Relaxed structures from a DFT study of the ligand transfer F* + SiCl4 → Cl* + SiFCl3, which hands Cl to the added Zr atom (originally bonded to 6 F; already with 1 Cl in place of as many F) on β-ZrF4(100) with one added ZrF4 unit

They can include metastable forms and reference structures, such as a clean host or a free molecule. Learned potentials proposed many of the starting structures, and made any amorphous part.

A slab (Cl5F131SiZr33), relaxed in r2SCAN+rVV10 with the first 54 atoms held:
170
Lattice="12.5928 0 0 3.1541 12.1914 0 0 0 30" pbc="T T F"
F 8.293 0.229 6.013
F 3.203 1.425 6
F 3.574 6.325 6.014
F 11.076 7.521 6
F 10.513 4.226 6.604
F 6.764 6.041 6.618
F 5.794 10.322 6.604
F 14.638 12.137 6.618
F 1.495 4.386 6.896
F 9.369 10.482 6.896
F 5.878 0.895 7.079
F 13.751 6.991 7.079
F 4.005 3.724 7.285
F 11.879 9.819 7.285
Zr 4.113 1.719 7.613
Zr 2.83 5.574 7.57
Zr 11.987 7.815 7.613
Zr 10.704 11.67 7.57
F 10.845 2.102 8.087
F 6.126 8.197 8.088
F 8.74 5.354 8.188
F 4.021 11.45 8.188
F 11.486 5.972 8.32
F 6.767 12.068 8.32
F 4.787 5.819 8.4
F 12.66 11.915 8.4
Zr 11.532 0.152 8.48
Zr 10.416 4.125 8.471
Zr 6.812 6.248 8.48
Zr 5.697 10.221 8.471
F 7.436 0.999 9.049
F 2.662 2.151 9
F 2.717 7.094 9.049
F 10.536 8.247 9.001
F 0.376 1.393 9.327
F 5.309 2.244 9.284
F 8.855 3.015 9.265
F 12.305 3.808 9.312
F 6.688 4.335 9.289
F 8.249 7.488 9.327
F 13.182 8.34 9.285
F 4.135 9.111 9.265
F 7.586 9.904 9.312
F 14.561 10.431 9.289
F 2.225 4.56 9.396
F 10.1 10.656 9.396
F 10.72 0.757 10.428
Zr 7.088 2.545 10.386
Zr 1.327 2.974 10.4
F 10.132 5.055 10.414
F 6.001 6.853 10.428
Zr 2.369 8.641 10.386
Zr 9.201 9.069 10.4
F 5.413 11.15 10.414
F 14.052 7.059 11.43
F 11.031 9.437 11.4
F 6.191 0.978 11.452
F 1.841 1.196 11.455
F 8.64 1.624 11.488
F 3.095 3.361 11.502
F 8.04 4.025 11.466
F 13.407 4.641 11.549
F 9.712 7.302 11.457
F 3.921 7.735 11.505
F 3.323 10.139 11.471
F 8.676 10.732 11.543
F 12.287 2.458 11.566
F 5.622 3.496 11.559
F 7.548 8.558 11.551
F 13.52 9.575 11.579
F 12.231 0.098 12.343
Zr 9.38 5.384 12.333
F 7.489 6.169 12.296
Zr 4.671 11.486 12.349
Zr 10.609 1.465 12.367
F 10.301 3.483 12.374
Zr 5.888 7.56 12.366
F 5.583 9.597 12.419
F 5.09 5.701 12.811
F 11.388 5.683 12.782
F 6.679 11.815 12.765
F 13.007 11.78 12.782
F 10.6 11.348 12.975
Zr 12.144 9.922 13.119
F 4.632 1.796 13.193
Zr 4.305 3.813 13.183
F 2.686 5.182 13.205
Zr 13.396 5.992 13.169
F 12.439 7.892 13.207
Zr 8.698 12.095 13.169
F 2.217 7.451 13.837
F 10.395 9.037 13.804
F 9.341 6.715 13.95
F 1.5 0.615 13.99
F 9.291 1.8 13.978
F 2.643 2.802 14.006
F 13.066 4.006 14.016
F 8.646 4.324 14.012
F 4.629 7.945 14.035
F 7.136 7.887 14.022
F 8.342 10.219 14.036
F 6.915 1.225 14.067
F 11.8 1.827 14.089
F 6.254 3.628 14.068
F 3.86 10.411 14.059
F 13.977 9.769 14.156
Zr 0.979 2.306 15.131
F 4.185 4.49 15.133
F 12.885 6.227 15.111
Zr 8.88 8.404 15.083
Zr 3.051 8.801 15.115
F 11.854 10.836 15.075
F 4.901 0.23 15.159
Zr 7.85 2.755 15.157
F 10.772 7.657 15.753
F 9.613 3.152 16.139
F 3.528 6.933 16.092
F 7.261 9.188 16.127
F 2.652 1.421 16.227
F 1.915 3.823 16.24
F 14.011 8.196 16.211
F 9.718 9.959 16.247
F 0.22 0.68 16.256
F 8.288 0.916 16.256
F 6.149 2.277 16.328
F 7.469 4.399 16.433
F 4.669 9.205 16.407
F 12.161 3.08 16.46
F 8.348 6.947 16.462
F 15.042 10.401 16.463
Zr 11.186 11.18 17.007
Zr 4.545 1.182 17.057
Zr 3.341 5.111 17.06
Zr 12.351 7.232 17.105
F 12.151 9.405 17.104
F 11.459 5.405 17.237
F 5.402 5.519 17.23
F 6.83 11.472 17.22
F 4.082 3.162 17.403
F 14.078 5.949 17.378
F 9.45 12.176 17.482
F 13.082 11.749 17.674
Zr 6.115 9.688 17.875
Zr 15.167 11.83 17.911
Zr 10.726 3.502 17.977
Zr 7.331 5.807 17.995
F 6.275 7.635 18.053
F 4.483 11.175 18.069
F 9.207 4.956 18.23
F 10.51 7.729 18.151
F 11.741 1.56 18.411
F 8.122 9.512 18.436
F 9.318 2.382 18.637
F 4.384 1.082 18.928
F 3.421 5.147 18.942
F 12.92 7.623 18.866
F 10.671 10.357 18.881
Cl 3.336 8.307 18.99
F 6.77 4.701 19.4
F 8.312 7.082 19.436
F 11.65 4.011 19.541
F 5.919 9.796 19.746
F 14.902 11.265 19.682
Zr 9.603 8.7 19.751
F 10.801 7.782 20.873
Si 3.527 7.825 21.001
Cl 5.265 6.827 21.221
Cl 1.958 6.686 21.501
Cl 8.649 9.969 21.482
Cl 3.551 9.524 22.069

A slab (Cl5F131SiZr33), relaxed in r2SCAN+rVV10 with the first 54 atoms held:
170
Lattice="12.5928 0 0 3.1541 12.1914 0 0 0 30" pbc="T T F"
F 8.293 0.229 6.013
F 3.203 1.425 6
F 3.574 6.325 6.014
F 11.076 7.521 6
F 10.513 4.226 6.604
F 6.764 6.041 6.618
F 5.794 10.322 6.604
F 14.638 12.137 6.617
F 1.495 4.386 6.896
F 9.369 10.482 6.896
F 5.878 0.895 7.079
F 13.751 6.991 7.079
F 4.005 3.724 7.285
F 11.879 9.819 7.285
Zr 4.113 1.719 7.613
Zr 2.83 5.574 7.57
Zr 11.987 7.815 7.613
Zr 10.704 11.67 7.57
F 10.845 2.102 8.087
F 6.126 8.197 8.088
F 8.74 5.354 8.188
F 4.021 11.45 8.188
F 11.486 5.972 8.32
F 6.767 12.068 8.32
F 4.787 5.819 8.4
F 12.66 11.915 8.4
Zr 11.532 0.152 8.48
Zr 10.416 4.125 8.471
Zr 6.812 6.248 8.48
Zr 5.697 10.221 8.471
F 7.436 0.999 9.049
F 2.662 2.151 9
F 2.717 7.094 9.049
F 10.536 8.247 9.001
F 0.376 1.393 9.327
F 5.309 2.244 9.284
F 8.855 3.015 9.265
F 12.305 3.808 9.312
F 6.688 4.335 9.289
F 8.249 7.488 9.327
F 13.182 8.34 9.285
F 4.135 9.111 9.265
F 7.586 9.904 9.312
F 14.561 10.431 9.289
F 2.225 4.56 9.396
F 10.1 10.656 9.396
F 10.72 0.757 10.428
Zr 7.088 2.545 10.386
Zr 1.327 2.974 10.4
F 10.132 5.055 10.414
F 6.001 6.853 10.428
Zr 2.369 8.641 10.386
Zr 9.201 9.069 10.4
F 5.413 11.15 10.414
F 14.052 7.056 11.427
F 11.031 9.44 11.399
F 6.187 0.979 11.453
F 1.844 1.195 11.456
F 8.639 1.622 11.487
F 3.098 3.365 11.493
F 8.039 4.025 11.465
F 9.712 7.304 11.457
F 3.921 7.736 11.508
F 7.547 8.557 11.549
F 3.323 10.138 11.476
F 8.678 10.73 11.546
F 12.291 2.454 11.566
F 5.621 3.497 11.555
F 13.41 4.636 11.557
F 13.52 9.576 11.576
F 12.231 0.096 12.349
Zr 9.381 5.383 12.331
F 7.49 6.168 12.295
Zr 10.61 1.465 12.366
F 10.304 3.482 12.364
Zr 5.889 7.559 12.367
F 5.584 9.597 12.419
Zr 4.673 11.488 12.351
F 5.089 5.703 12.818
F 11.389 5.683 12.776
F 6.68 11.813 12.77
F 13.006 11.779 12.781
F 10.6 11.35 12.977
Zr 12.143 9.924 13.116
F 4.625 1.796 13.199
Zr 4.302 3.81 13.177
F 2.685 5.186 13.211
Zr 13.393 5.993 13.172
F 12.437 7.894 13.199
Zr 8.698 12.097 13.173
F 2.216 7.459 13.824
F 10.395 9.035 13.802
F 1.5 0.612 13.993
F 9.294 1.797 13.973
F 2.617 2.804 13.976
F 13.052 4.023 14.036
F 8.659 4.32 14.006
F 9.351 6.714 13.95
F 7.143 7.885 14.018
F 4.637 7.953 14.046
F 8.346 10.222 14.041
F 6.915 1.234 14.055
F 11.802 1.836 14.087
F 6.261 3.632 14.054
F 13.977 9.769 14.147
F 3.874 10.408 14.071
Zr 0.978 2.311 15.134
Zr 7.852 2.755 15.149
F 4.178 4.443 15.13
F 12.887 6.25 15.112
Zr 8.889 8.404 15.079
Zr 3.042 8.799 15.107
F 11.846 10.824 15.08
F 4.922 0.236 15.169
F 10.772 7.67 15.773
F 9.62 3.132 16.136
F 3.509 6.917 16.064
F 7.25 9.184 16.113
F 0.227 0.688 16.25
F 8.271 0.91 16.241
F 2.678 1.435 16.216
F 1.918 3.813 16.245
F 14.019 8.21 16.224
F 6.141 2.303 16.328
F 9.701 9.959 16.265
F 7.498 4.407 16.399
F 15.033 10.43 16.417
F 12.163 3.067 16.49
F 8.359 6.954 16.455
F 4.61 9.157 16.485
Zr 11.18 11.179 17.014
Zr 4.553 1.2 17.07
Zr 3.354 5.116 17.051
F 5.427 5.514 17.119
Zr 12.365 7.232 17.127
F 12.147 9.412 17.118
F 6.857 11.487 17.225
F 11.469 5.404 17.259
F 14.079 5.934 17.371
F 6.301 0.003 17.497
F 4.071 3.181 17.47
F 13.071 11.765 17.673
Zr 6.11 9.698 17.845
Zr 15.163 11.814 17.895
Zr 10.711 3.498 17.986
Zr 7.316 5.81 17.961
F 6.246 7.624 18.007
F 4.506 11.213 18.011
F 9.197 4.948 18.218
F 10.542 7.717 18.189
F 11.733 1.52 18.457
F 8.067 9.536 18.483
F 9.307 2.364 18.629
F 4.386 1.086 18.941
F 3.525 5.37 18.905
F 12.997 7.654 18.855
F 10.637 10.348 18.885
F 6.723 4.644 19.304
F 8.305 7.083 19.385
F 11.616 3.991 19.564
F 14.937 10.961 19.55
F 5.632 9.582 19.66
Zr 9.585 8.689 19.766
F 10.777 7.802 20.909
Cl 5.62 6.939 21.379
Cl 8.559 9.925 21.48
Cl 5.314 3.696 22.015
Cl 8.291 5.16 22.162
Si 6.303 5.388 22.495
Cl 6.006 5.808 24.448

A slab (Cl5F131SiZr33), relaxed in r2SCAN+rVV10 with the first 54 atoms held:
170
Lattice="12.5928 0 0 3.1541 12.1914 0 0 0 30" pbc="T T F"
F 8.293 0.229 6.013
F 3.203 1.425 6
F 3.574 6.325 6.014
F 11.076 7.521 6
F 10.513 4.226 6.604
F 6.764 6.041 6.618
F 5.794 10.322 6.604
F 14.638 12.137 6.618
F 1.495 4.386 6.896
F 9.369 10.482 6.896
F 5.878 0.895 7.079
F 13.751 6.991 7.079
F 4.005 3.724 7.285
F 11.879 9.819 7.285
Zr 4.113 1.719 7.613
Zr 2.83 5.574 7.57
Zr 11.987 7.815 7.613
Zr 10.704 11.67 7.57
F 10.845 2.102 8.087
F 6.126 8.197 8.088
F 8.74 5.354 8.188
F 4.021 11.45 8.188
F 11.486 5.972 8.32
F 6.767 12.068 8.32
F 4.787 5.819 8.4
F 12.66 11.915 8.4
Zr 11.532 0.152 8.48
Zr 10.416 4.125 8.471
Zr 6.812 6.248 8.48
Zr 5.697 10.221 8.471
F 7.436 0.999 9.049
F 2.662 2.151 9
F 2.717 7.094 9.049
F 10.536 8.247 9.001
F 0.376 1.393 9.327
F 5.309 2.244 9.284
F 8.855 3.015 9.265
F 12.305 3.808 9.312
F 6.688 4.335 9.289
F 8.249 7.488 9.327
F 13.182 8.34 9.285
F 4.135 9.111 9.265
F 7.586 9.904 9.312
F 14.561 10.431 9.289
F 2.225 4.56 9.396
F 10.1 10.656 9.396
F 10.72 0.757 10.428
Zr 7.088 2.545 10.386
Zr 1.327 2.974 10.4
F 10.132 5.055 10.414
F 6.001 6.853 10.428
Zr 2.369 8.641 10.386
Zr 9.201 9.069 10.4
F 5.413 11.15 10.414
F 14.049 7.061 11.43
F 11.032 9.446 11.396
F 6.201 0.977 11.458
F 1.84 1.195 11.459
F 8.643 1.626 11.486
F 3.096 3.356 11.495
F 8.04 4.026 11.463
F 13.403 4.643 11.541
F 9.715 7.304 11.457
F 3.918 7.732 11.505
F 7.549 8.558 11.55
F 3.322 10.137 11.475
F 12.288 2.457 11.568
F 5.624 3.498 11.558
F 13.515 9.573 11.572
F 8.683 10.731 11.551
F 12.23 0.096 12.347
Zr 9.379 5.383 12.332
F 7.49 6.171 12.293
Zr 10.611 1.463 12.369
F 10.303 3.482 12.379
Zr 5.885 7.56 12.366
F 5.583 9.596 12.411
Zr 4.672 11.487 12.353
F 5.094 5.7 12.815
F 11.387 5.685 12.778
F 6.678 11.813 12.771
F 13.002 11.777 12.778
F 10.602 11.348 13.004
Zr 12.143 9.919 13.118
F 4.632 1.794 13.182
Zr 4.303 3.811 13.177
F 2.686 5.181 13.184
Zr 13.396 5.988 13.165
F 12.439 7.892 13.214
Zr 8.696 12.097 13.176
F 2.214 7.44 13.843
F 10.379 9.032 13.779
F 1.497 0.616 14.001
F 9.287 1.789 13.971
F 2.643 2.801 14.003
F 13.073 4.001 14.004
F 8.635 4.315 14.004
F 9.336 6.707 13.951
F 7.135 7.892 14.017
F 4.625 7.951 14.037
F 8.338 10.228 14.047
F 6.915 1.221 14.084
F 11.8 1.819 14.099
F 6.247 3.617 14.078
F 13.996 9.771 14.12
F 3.881 10.413 14.062
Zr 0.98 2.313 15.14
F 4.171 4.493 15.117
F 12.878 6.212 15.105
Zr 8.881 8.408 15.074
Zr 3.038 8.813 15.111
F 11.88 10.779 15.102
F 4.9 0.248 15.163
Zr 7.855 2.747 15.156
F 10.78 7.664 15.725
F 9.635 3.14 16.101
F 3.511 6.952 16.1
F 7.257 9.2 16.114
F 2.675 1.438 16.237
F 1.925 3.827 16.241
F 13.98 8.205 16.191
F 0.247 0.688 16.304
F 8.336 0.882 16.267
F 9.726 9.951 16.253
F 6.171 2.281 16.35
F 12.173 3.111 16.442
F 7.504 4.383 16.434
F 8.332 6.96 16.445
F 4.639 9.183 16.438
F 15.038 10.439 16.408
Zr 3.348 5.129 17.043
Zr 11.201 11.158 17.034
Zr 4.561 1.201 17.071
F 5.424 5.513 17.113
Zr 12.328 7.212 17.085
F 11.397 5.408 17.173
F 12.153 9.366 17.164
F 6.88 11.489 17.237
F 4.086 3.192 17.441
F 14.069 5.953 17.362
F 9.473 12.179 17.477
Zr 6.117 9.704 17.846
F 13.093 11.649 17.804
Zr 15.189 11.83 17.927
Zr 10.678 3.521 17.951
Zr 7.3 5.822 17.973
F 6.207 7.635 18.016
F 4.529 11.197 17.995
F 10.441 7.748 18.108
F 9.182 5.006 18.24
F 11.569 1.565 18.279
F 8.092 9.513 18.457
F 9.215 2.473 18.622
F 4.418 1.104 18.943
F 3.509 5.36 18.904
F 12.767 7.436 18.915
F 10.65 10.344 18.887
Cl 2.787 8.814 18.991
F 6.666 4.764 19.382
F 8.235 7.104 19.424
F 11.67 4.002 19.484
Zr 9.579 8.668 19.747
F 5.795 9.677 19.7
F 15.236 11.714 19.805
F 10.646 7.615 20.88
Si 14.761 8.765 20.984
Cl 13.057 9.84 21.119
Cl 1.89 6.849 21.485
Cl 8.721 10.03 21.464
Cl 3.61 9.596 22.102

A slab (Cl2F130Zr33), relaxed in r2SCAN+rVV10 with the first 54 atoms held:
165
Lattice="12.5928 0 0 3.1541 12.1914 0 0 0 30" pbc="T T F"
F 8.293 0.229 6.013
F 3.203 1.425 6
F 3.574 6.325 6.014
F 11.076 7.521 6
F 10.513 4.226 6.604
F 6.764 6.041 6.618
F 5.794 10.322 6.604
F 14.638 12.137 6.618
F 1.495 4.386 6.896
F 9.369 10.482 6.896
F 5.878 0.895 7.079
F 13.751 6.991 7.079
F 4.005 3.724 7.285
F 11.879 9.819 7.285
Zr 4.113 1.719 7.613
Zr 2.83 5.574 7.57
Zr 11.987 7.815 7.613
Zr 10.704 11.67 7.57
F 10.845 2.102 8.087
F 6.126 8.197 8.088
F 8.74 5.354 8.188
F 4.021 11.45 8.188
F 11.486 5.972 8.32
F 6.767 12.068 8.32
F 4.787 5.819 8.4
F 12.66 11.915 8.4
Zr 11.532 0.152 8.48
Zr 10.416 4.125 8.471
Zr 6.812 6.248 8.48
Zr 5.697 10.221 8.471
F 7.436 0.999 9.049
F 2.662 2.151 9
F 2.717 7.094 9.049
F 10.536 8.247 9.001
F 0.376 1.393 9.327
F 5.309 2.244 9.284
F 8.855 3.015 9.265
F 12.305 3.808 9.312
F 6.688 4.335 9.289
F 8.249 7.488 9.327
F 13.182 8.34 9.285
F 4.135 9.111 9.265
F 7.586 9.904 9.312
F 14.561 10.431 9.289
F 2.225 4.56 9.396
F 10.1 10.656 9.396
F 10.72 0.757 10.428
Zr 7.088 2.545 10.386
Zr 1.327 2.974 10.4
F 10.132 5.055 10.414
F 6.001 6.853 10.428
Zr 2.369 8.641 10.386
Zr 9.201 9.069 10.4
F 5.413 11.15 10.414
F 14.102 7.037 11.433
F 9.704 7.286 11.421
F 6.196 0.979 11.469
F 1.835 1.19 11.46
F 8.637 1.636 11.484
F 3.106 3.346 11.48
F 5.612 3.484 11.544
F 8.024 4.049 11.466
F 3.929 7.753 11.511
F 7.55 8.561 11.539
F 10.965 9.42 11.492
F 13.5 9.59 11.542
F 3.31 10.152 11.478
F 8.665 10.754 11.524
F 12.283 2.454 11.556
F 13.416 4.618 11.589
Zr 9.386 5.393 12.331
F 12.218 0.098 12.384
Zr 10.609 1.47 12.361
F 10.288 3.483 12.361
F 7.495 6.191 12.36
Zr 5.893 7.564 12.37
F 5.572 9.596 12.4
Zr 4.668 11.487 12.354
F 12.979 11.786 12.738
F 5.085 5.697 12.792
F 11.398 5.664 12.755
F 6.675 11.793 12.798
F 12.472 7.886 13.069
Zr 12.179 9.92 13.148
F 10.58 11.274 13.054
F 4.627 1.789 13.236
Zr 4.3 3.805 13.16
F 2.687 5.181 13.191
Zr 13.388 6.005 13.195
Zr 8.699 12.073 13.174
F 9.439 6.808 13.892
F 2.208 7.405 13.902
F 1.488 0.615 13.994
F 6.931 1.211 14.03
F 9.307 1.798 13.968
F 2.588 2.81 13.957
F 6.284 3.648 14.015
F 8.67 4.369 14.031
F 4.626 7.93 14.042
F 7.107 8.002 14.013
F 8.418 10.118 13.982
F 11.82 1.906 14.071
F 13.075 4.12 14.146
F 10.641 8.977 14.139
F 14.038 9.752 14.103
F 3.909 10.404 14.082
F 4.909 0.131 15.149
Zr 0.978 2.308 15.145
Zr 7.848 2.758 15.128
F 4.179 4.449 15.107
F 12.661 6.419 15.107
Zr 8.87 8.372 15.131
Zr 3.084 8.798 15.131
F 12.004 10.939 15.075
F 7.972 6.678 15.971
F 9.646 3.18 16.095
F 3.55 6.96 16.131
F 0.195 0.698 16.244
F 2.673 1.373 16.193
F 6.045 2.253 16.172
F 14.025 8.234 16.175
F 9.69 10.096 16.164
F 8.283 0.985 16.252
F 1.968 3.735 16.284
F 10.416 7.582 16.27
F 7.429 9.097 16.421
F 15.084 10.413 16.435
F 12.178 3.097 16.511
F 7.438 4.215 16.53
F 4.704 9.201 16.479
Zr 11.178 11.221 16.948
Zr 4.539 1.162 17.047
Zr 3.383 5.097 17.034
F 12.057 9.35 17.016
F 5.429 5.527 17.081
F 14.075 5.889 17.21
Zr 12.438 7.258 17.192
F 6.887 11.416 17.252
F 11.528 5.447 17.424
F 6.314 0.086 17.472
F 4.111 3.165 17.458
F 13.084 11.714 17.654
Zr 7.343 5.868 17.839
Zr 15.16 11.816 17.908
Zr 10.694 3.499 17.98
Zr 6.066 9.696 17.989
F 4.522 11.255 18.022
F 6.164 7.642 18.138
F 9.181 4.939 18.202
F 8.614 7.427 18.312
F 11.723 1.519 18.451
F 9.29 2.337 18.57
F 13.468 7.79 18.686
F 10.558 10.386 18.691
F 4.334 1.069 18.919
F 3.47 5.351 18.888
F 11.029 7.682 18.882
F 7.93 9.773 19.059
F 6.747 5.075 19.432
F 11.531 3.923 19.617
F 14.96 10.99 19.576
F 5.384 9.574 19.733
Zr 9.568 8.718 19.782
Cl 8.44 7.267 21.235
Cl 10.604 9.816 21.568

A slab (Cl5F131SiZr33), relaxed in r2SCAN+rVV10 with the first 54 atoms held:
170
Lattice="12.5928 0 0 3.1541 12.1914 0 0 0 30" pbc="T T F"
F 8.293 0.229 6.013
F 3.203 1.425 6
F 3.574 6.325 6.014
F 11.076 7.521 6
F 10.513 4.226 6.604
F 6.764 6.041 6.618
F 5.794 10.322 6.604
F 14.638 12.137 6.617
F 1.495 4.386 6.896
F 9.369 10.482 6.896
F 5.878 0.895 7.079
F 13.751 6.991 7.079
F 4.005 3.724 7.285
F 11.879 9.819 7.285
Zr 4.113 1.719 7.613
Zr 2.83 5.574 7.57
Zr 11.987 7.815 7.613
Zr 10.704 11.67 7.57
F 10.845 2.102 8.087
F 6.126 8.197 8.088
F 8.74 5.354 8.188
F 4.021 11.45 8.188
F 11.486 5.972 8.32
F 6.767 12.068 8.32
F 4.787 5.819 8.4
F 12.66 11.915 8.4
Zr 11.532 0.152 8.48
Zr 10.416 4.125 8.471
Zr 6.812 6.248 8.48
Zr 5.697 10.221 8.471
F 7.436 0.999 9.049
F 2.662 2.151 9
F 2.717 7.094 9.049
F 10.536 8.247 9.001
F 0.376 1.393 9.327
F 5.309 2.244 9.284
F 8.855 3.015 9.265
F 12.305 3.808 9.312
F 6.688 4.335 9.289
F 8.249 7.488 9.327
F 13.182 8.34 9.285
F 4.135 9.111 9.265
F 7.586 9.904 9.312
F 14.561 10.431 9.289
F 2.225 4.56 9.396
F 10.1 10.656 9.396
F 10.72 0.757 10.428
Zr 7.088 2.545 10.386
Zr 1.327 2.974 10.4
F 10.132 5.055 10.414
F 6.001 6.853 10.428
Zr 2.369 8.641 10.386
Zr 9.201 9.069 10.4
F 5.413 11.15 10.414
F 14.058 7.056 11.43
F 11.025 9.435 11.406
F 6.19 0.983 11.457
F 1.845 1.195 11.454
F 8.641 1.623 11.487
F 3.096 3.361 11.499
F 8.039 4.024 11.465
F 9.712 7.303 11.456
F 3.923 7.737 11.509
F 3.323 10.138 11.474
F 8.678 10.738 11.536
F 12.292 2.454 11.569
F 5.618 3.497 11.557
F 13.407 4.637 11.553
F 7.549 8.559 11.552
F 13.517 9.579 11.571
F 12.233 0.097 12.345
Zr 9.381 5.384 12.329
F 7.491 6.168 12.292
Zr 4.674 11.487 12.348
Zr 10.608 1.466 12.368
F 10.305 3.483 12.365
Zr 5.891 7.558 12.368
F 5.584 9.595 12.421
F 5.087 5.703 12.815
F 11.389 5.683 12.776
F 6.681 11.812 12.773
F 13.01 11.782 12.784
F 10.604 11.349 12.972
Zr 12.145 9.925 13.117
F 4.627 1.795 13.205
Zr 4.302 3.81 13.181
F 2.683 5.179 13.207
Zr 13.392 5.989 13.171
F 12.447 7.892 13.192
Zr 8.701 12.095 13.174
F 2.222 7.442 13.838
F 10.422 9.03 13.834
F 9.353 6.716 13.947
F 1.501 0.614 13.99
F 9.292 1.808 13.977
F 2.628 2.806 13.997
F 13.054 4.013 14.034
F 8.655 4.325 14.002
F 4.635 7.947 14.047
F 7.141 7.874 14.024
F 8.367 10.212 14.014
F 6.915 1.233 14.068
F 11.8 1.826 14.093
F 6.254 3.634 14.058
F 13.982 9.764 14.141
F 3.869 10.41 14.063
Zr 0.976 2.3 15.136
F 4.18 4.477 15.136
F 12.876 6.249 15.108
Zr 8.887 8.394 15.09
Zr 3.046 8.8 15.103
F 11.861 10.85 15.073
F 4.921 0.222 15.173
Zr 7.85 2.769 15.158
F 10.761 7.65 15.796
F 9.609 3.155 16.145
F 3.536 6.935 16.114
F 7.26 9.253 16.064
F 2.675 1.423 16.215
F 1.902 3.814 16.245
F 14.021 8.208 16.208
F 0.238 0.675 16.263
F 8.281 0.926 16.253
F 6.147 2.31 16.334
F 9.715 9.962 16.253
F 7.479 4.451 16.381
F 4.619 9.201 16.445
F 15.027 10.428 16.426
F 12.154 3.056 16.487
F 8.357 6.962 16.476
Zr 11.186 11.187 17.005
Zr 4.56 1.201 17.07
Zr 3.33 5.105 17.053
Zr 12.371 7.245 17.121
F 12.151 9.414 17.09
F 11.507 5.41 17.27
F 5.384 5.461 17.263
F 6.856 11.5 17.265
F 4.056 3.167 17.434
F 14.074 5.952 17.353
F 6.305 0 17.493
F 13.073 11.763 17.682
F 6.277 7.641 17.81
Zr 6.121 9.687 17.809
Zr 15.165 11.806 17.908
Zr 10.716 3.518 17.988
Zr 7.303 5.787 18.015
F 4.502 11.179 18.054
F 9.238 5.008 18.184
F 10.556 7.735 18.223
F 8.095 9.496 18.432
F 11.727 1.512 18.458
F 9.311 2.403 18.649
F 13.033 7.693 18.837
F 4.417 1.115 18.944
F 3.383 5.215 18.936
F 10.656 10.34 18.872
F 6.918 4.377 19.194
F 8.264 7.1 19.419
F 11.641 3.987 19.563
F 5.687 9.466 19.633
F 14.921 10.954 19.565
Zr 9.571 8.709 19.762
F 5.639 6.52 19.977
Cl 3.138 7.745 20.872
Si 4.796 6.707 21.322
Cl 10.912 7.583 21.3
Cl 8.59 10.146 21.342
Cl 4.38 4.878 22.034
Cl 5.984 7.718 22.589
